First-principles data

PBE run on TaWCrC (No. 187) (remark: doubtful: it includes the strain energy of another functional's geometry) finished: energy relative to the P-3m1 ordering with 0% unlike pairs = -1.244 meV per atom